Simulation summary

TlAsO3 [R-3, #148], (0001) surface plane | DD-RSH-CAM, with the vacuum from r2SCAN+rVV10 | electron affinity (EA) from the DD-RSH-CAM hybrid functional: 1.56 eV | ionisation potential of the most stable crystal face calculated with DD-RSH-CAM: 5.63 eV
CaSnI4 [C2/m], (100) surface | DD-RSH-CAM, with the vacuum from r2SCAN+rVV10 | electron affinity (EA) from the DD-RSH-CAM hybrid functional: 3.01 eV | ionisation potential of the most stable crystal face calculated with DD-RSH-CAM: 6.21 eV